{"compound": "a 5-layer stack of WS2 in AbA BcB AbA BcB CaC stacking", "system": "sites lettered from the bottom, anions in capitals", "method": "rev-vdW-DF2 with spin-orbit coupling", "remark": "not checked against measurements", "E_C − E_vac,top at 0.53 of the Γ→K path [eV]": -4.479, "layer 1 character of the conduction-band minimum (bottom layer = 1) [%]": 12, "layer 2 character of the conduction-band minimum (bottom layer = 1) [%]": 23, "layer 3 character of the conduction-band minimum (bottom layer = 1) [%]": 41, "layer 4 character of the conduction-band minimum (bottom layer = 1) [%]": 20, "layer 5 character of the conduction-band minimum (bottom layer = 1) [%]": 4}
{"compound": "5-layer stack of MoS2 in AbA BaB CbC BcB CbC stacking", "system": "stacking listed bottom to top, anions in uppercase", "method": "rev-vdW-DF2 with spin-orbit coupling", "remark": "not checked against measurements", "E_C − E_vac,top at 0.53 of the Γ→K path [eV]": -4.595, "layer 1 character of the conduction-band minimum (bottom layer = 1) [%]": 4, "layer 2 character of the conduction-band minimum (bottom layer = 1) [%]": 15, "layer 3 character of the conduction-band minimum (bottom layer = 1) [%]": 37, "layer 4 character of the conduction-band minimum (bottom layer = 1) [%]": 30, "layer 5 character of the conduction-band minimum (bottom layer = 1) [%]": 14}
{"compound": "5-layer stack of WSe2 in AbA BcB CbC BcB AbA stacking", "system": "stacking listed bottom to top, anions in uppercase", "method": "r2SCAN+rVV10", "remark": "not checked against measurements", "E_C − E_vac,top at 0.53 of the Γ→K path [eV]": -3.796, "layer 1 character of the conduction-band minimum (bottom layer = 1) [%]": 9, "layer 2 character of the conduction-band minimum (bottom layer = 1) [%]": 24, "layer 3 character of the conduction-band minimum (bottom layer = 1) [%]": 34, "layer 4 character of the conduction-band minimum (bottom layer = 1) [%]": 24, "layer 5 character of the conduction-band minimum (bottom layer = 1) [%]": 9}
{"compound": "5-layer stack of BN in Ab Bc Cb Bc Cb stacking", "system": "stacking listed bottom to top, anions in uppercase", "method": "r2SCAN+rVV10", "remark": "not checked against measurements", "E_C(M) − E_vac,top [eV]": -1.246, "layer 1 character of the conduction-band minimum (bottom layer = 1) [%]": 6, "layer 2 character of the conduction-band minimum (bottom layer = 1) [%]": 24, "layer 3 character of the conduction-band minimum (bottom layer = 1) [%]": 40, "layer 4 character of the conduction-band minimum (bottom layer = 1) [%]": 25, "layer 5 character of the conduction-band minimum (bottom layer = 1) [%]": 5}